First-principles data

compound & symmetry & case & method & remark & E_surf [J/m^2] \\
\hline
Li2GaAlO4(010) surface & No. 12 & 7.1 Å slab & DFT-PBE & doubtful: it includes the strain energy of another functional's geometry & 1.68 \\
PbCdSSe & R3m & (11-20) surface, 6.2 Å film & PET-OMAD-S (machine-learned potential) & - & 0.36 \\
AuAg(010) surface & No. 59 & 8.1 Å slab & EAM (force field) & - & 1.03 \\
FeCoSi2(100) surface & No. 4 & 4.4 Å slab & DFT-PBEsol & - & 2.47 \\
Ti2NbN3(001) surface & No. 71 & 18.2 Å slab & PET-OMat-S (machine-learned potential) & - & 2.36 \\
zinc metasilicate(100) surface & No. 12 & 5.9 Å slab & DFT (LDA) & - & 0.96 \\
In3As2Sb(100) surface & No. 44 & 8.9 Å slab & DFT-PBE & - & 0.39 \\
anti-NiAs-type niobium nitride(10-10) surface & - & 7.6 Å slab & MACE-MPA-0 (machine-learned potential) & - & 1.74 \\
Zr2CoP(010) surface & No. 11 & 3.6 Å slab & DFT-PBE & - & 1.93 \\
LiTiO2(110) surface & No. 123 & 4.2 Å slab & MACE-MPA-0 (machine-learned potential) & - & 0.53 \\
Zr2AlC MAX phase(11-20) surface & - & 4.9 Å slab & PET-OMat-S (machine-learned potential) & - & 1.93 \\
tantalum pentoxide(010) surface & No. 65 & 19.5 Å slab & SevenNet-0 (machine-learned potential) & - & 0.61 \\
antifluorite Li2Te & Fm-3m & (111) surface, 14.9 Å film & DFT-PBE & doubtful: it includes the strain energy of another functional's geometry & 0.22 \\
Ni3Fe(100) surface & No. 59 & 4.0 Å slab & DFT-r2SCAN & doubtful: it includes the strain energy of another functional's geometry & 2.16 \\
Al5P2As3 & I-4m2 & (100) surface, 7.9 Å film & WC & doubtful: it includes the strain energy of another functional's geometry & 0.90 \\
hexagonal Ti3Sn(0001) surface & - & 9.5 Å slab & AM05 & doubtful: it includes the strain energy of another functional's geometry & 1.81 \\
Sn2SSe(100) surface & No. 31 & 8.2 Å slab & DFT (LDA) & - & 0.52 \\
HfZrN2(11-20) surface & No. 187 & 6.3 Å slab & vdW-DF-C09 & doubtful: it includes the strain energy of another functional's geometry & 3.15 \\
HfWTe8 & P422 & (110) surface, 18.7 Å film & DFT-PBE & - & 0.15 \\
CdHgZnTe3(010) surface & No. 44 & 6.7 Å slab & DFT-PBEsol & - & 0.28 \\
TaWMo & I4mm & (110) surface, 9.0 Å film & DFT-PBE & doubtful: it includes the strain energy of another functional's geometry & 3.10 \\
Ta2MoCo(110) surface & No. 225 & 6.7 Å slab & DFT (LDA) & doubtful: it includes the strain energy of another functional's geometry & 3.07 \\
In2Al5(100) surface & No. 12 & 8.9 Å slab & DFT-PBEsol & doubtful: it includes the strain energy of another functional's geometry & 0.89 \\
Mg2ZnO3 & Immm & (010) surface, 4.3 Å film & DFT-PBE & - & 0.78 \\